compound; space group; system; theory; wavenumber below which vibrational modes carry 50% of the heat current [1/cm]; wavenumber below which vibrational modes carry 90% of the heat current [1/cm]
ScInO3; P63/mmc; calculated at 300 K; DFT-r2SCAN; 97; 272
samarium oxychloride; P4/nmm; calculated at 600 K; DFT-r2SCAN; 87; 428
SrAg2O4; I41/a; at 300 K; DFT-r2SCAN; 61; 117
YSc5N6; C2/m; at 600 K; DFT-r2SCAN; 100; 321